Simulation summary

Ba<sub>2</sub>Si<sub>6</sub>Sr in No. 12 was studied in DFT-PBEsol, where its softest optical mode frequency at q = 0 (negative if unstable) equals 79.13 cm^-1. Within HSE06@PBE, GeSi in No. 156 is found to have a calculated direct band gap of 1.336 eV. Within DFT-PBEsol, Al<sub>2</sub>CuNi in No. 123 is found to have an electronic density of states near the Fermi level (within about 0.4 eV) of 0.238 states/eV per atom, a Voigt–Reuss–Hill shear modulus of 69.63 GPa, a Hill Young's modulus E<sub>H</sub> of 181.2 GPa, an elastic stiffness coefficient c<sub>11</sub> of 196.1 GPa, an elastic stiffness coefficient c<sub>12</sub> of 129.9 GPa and an elastic stiffness coefficient c<sub>13</sub> of 131.0 GPa. A sheet of InGaSe2 in R3m (3 layers) was studied in r2SCAN+D4 (remark: doubtful), where its E<sub>vac</sub> − E<sub>VBM</sub> equals 5.94 eV. Within DFT (r2SCAN), a neutral W vacancy in Nb2WCN2 in Amm2 (30-atom cell, from the pure elements) (remark: doubtful: it includes the strain energy of another functional's geometry) is found to have a defect formation energy of 1.72 eV. Experiment gives bulk Ga0.5In0.5As (alloy, F-43m) a band gap of 0.75 eV. Within DFT-PBE, the As<sub>2</sub>GaIn(010) surface in No. 8 (8.3 Å film) is found to have a calculated direct band gap of 1.182 eV. the CoCu(11-20) surface in No. 187 (6.1 Å film) was studied in PW91 (remark: doubtful), where its spin polarization near the Fermi level equals -73.67 %. nickel monoaluminide in No. 59 was studied in DFT (r2SCAN), where its electronic density of states near the Fermi level (within about 0.2 eV) equals 0.559 states/eV per atom and its Fermi velocity averaged over the Fermi surface equals 4.687 10⁵ m/s. Within HSEsol, a Ge<sub>Si</sub> center in HgS<sub>4</sub>SiZn in No. 82 (1 in 8) is found to have a calculated largest E<sub>g</sub> near the Fermi energy of 2.680 eV and a calculated energy gap between occupied and unoccupied states of 2.680 eV. Within RPBE, the AlGa<sub>2</sub>PSb<sub>2</sub>(11-20) surface in No. 156 (6.3 Å film) (remark: doubtful: it includes the strain energy of another functional's geometry) is found to have an E<sub>surf</sub> of 0.38 J/m². A film with its surfaces parallel to the (010) planes of Si<sub>2</sub>WZr (about 10 Å thick (on the ordered crystal's own axes), with Ta for the outermost Zr) was studied in revPBE, where its electronic density of states near the Fermi level (within about 0.2 eV) equals 0.863 states/eV per atom. the Br<sub>3</sub>Cl<sub>3</sub>Cs<sub>2</sub>Ga<sub>2</sub>(110) surface in No. 42 (11.3 Å film) was studied in DFT (r2SCAN), where its electron affinity (EA) equals 4.62 eV. A Si<sub>N</sub> center (site 5 of 6) in Al<sub>5</sub>N<sub>6</sub>Sc in No. 8 (1 in 18) was studied in revTPSS (remark: doubtful: it includes the strain energy of another functional's geometry), where its ΔE<sub>sub</sub> equals 6.48 eV. A neutral S vacancy (next to 3 Mg and 1 Zn) in Mg2CdZnS4 in R3m (32-atom cell, from the pure elements) was studied in MACE-MPA-0 (machine-learned potential), where its defect formation energy equals 4.13 eV. the L12 FePd<sub>3</sub>(111) surface in No. 221 (8.8 Å film) was studied in MEAM (force field), where its E<sub>surf</sub> equals 1.78 J/m². Within DFT-PBEsol, La<sub>2</sub>N<sub>4</sub>O<sub>3</sub>Si<sub>3</sub> in No. 113 is found to have a cell volume per atom of 12.8 Å³/atom. Within SevenNet-0+D3(BJ) (machine-learned potential), Al<sub>4</sub>GaP<sub>3</sub>Sb<sub>2</sub> in No. 160 is found to have a Voigt–Reuss–Hill shear modulus of 22.20 GPa, a Hill Young's modulus E<sub>H</sub> of 59.89 GPa, an elastic stiffness coefficient c<sub>11</sub> of 103.1 GPa, an elastic stiffness coefficient c<sub>12</sub> of 49.55 GPa, an elastic stiffness coefficient c<sub>13</sub> of 43.95 GPa and an elastic stiffness coefficient c<sub>33</sub> of 114.7 GPa. NbP<sub>2</sub>V in No. 44 was studied in PET-MAD-S 1.6 (machine-learned potential), where its enthalpy of formation equals -0.99 eV atom⁻¹. When Fe0.5Ni0.5 (alloy, Fm-3m) is measured, the ordered moment is 2.6 μB (for Fe, neutron diffraction and magnetometry). L10 FeNi in P4/mmm was studied in DFT-PBEsol, where its electronic density of states near the Fermi level (within about 0.2 eV) equals 0.632 states/eV per atom, its Fermi velocity averaged over the Fermi surface equals 4.613 10⁵ m/s, its spin polarization near the Fermi level equals -33.15 % and its highest spin magnetic moment among all atomic sites equals 2.565 Bohr magnetons. Within DFT-PBEsol, Si substituting for Al (next to 8 Al and 4 Cu) in Cu2Al3 in I4/mmm (1 in 15) is found to have a ΔE<sub>sub</sub> of 0.27 eV. Within DFT-PBE, a neutral N interstitial in Pd6GeSi2 in P3 (27-atom cell, from the pure elements) (remark: doubtful) is found to have a defect formation energy of 2.27 eV. Within DFT-PBE, the gold trisulfide(010) surface in No. 43 (3.6 Å film) is found to have an avg. NN distance r<sub>NN</sub> of 2.318 Å, a vertical distance between the film's topmost and bottommost nuclei of 2.977 Å and a closest atom–atom distance of 2.293 Å. Within DFT-PBEsol, a neutral Ga-on-Al antisite (site 4 of 4) in GaAl4P5 in Cm (30-atom cell) is found to have a calculated largest E<sub>g</sub> near the Fermi energy of 1.421 eV and a calculated energy gap between occupied and unoccupied states of 1.421 eV. the Al<sub>4</sub>Ni<sub>3</sub>(001) surface in No. 12 (4.5 Å film) was studied in AM05, where its calculated E<sub>gap</sub> equals 0.00 eV.